| Crystal | Case | Method | Remark | Adsorption energy (negative if bound) [eV] |
|---|---|---|---|---|
| AlH(CH3)2 adsorbed on Al/Ni-terminated NiAl(110) precovered with 3.7 (Cp) per nm² | 1.64 nm² cell | rev-vdW-DF2 | this method missed its lab check on clean surfaces; the layer rearranges into a higher form than its reference, and a lower one may exist | -1.30 |
| NO on Cp-precovered Rh(111) (1.9 Cp/nm²) | 1.57 nm² cell | r²SCAN+rVV10//rev-vdW-DF2 | the same calculation in rev-vdW-DF2 missed its lab check on clean surfaces; the slab's lower magnetic state isn't used | -2.87 |
| HCOOH adsorbed on Ir(211) precovered with 1.6 (Cp) per nm² | 1.82 nm² cell | RPBE//rev-vdW-DF2 | the same calculation in rev-vdW-DF2 missed its lab check on clean surfaces | -0.32 |
| NbBr₅ adsorbed on Si-terminated NbSi₂(10-12) precovered with 7.8 Cl per nm² | 1.53 nm² cell | r²SCAN+rVV10//rev-vdW-DF2 | the same calculation in rev-vdW-DF2 missed its lab check on clean surfaces; the surface itself rearranges; an adsorbed state may be short-lived; the layer has a lower arrangement that the search missed | -0.54 |